DFT results

MACE-MPA-0 (machine-learned potential) predicts that AlGaInP$_3$ (P3m1, no. 156) (at the lattice parameters of InGaAlAs$_3$) has a bulk modulus B$_0$ of 47 GPa.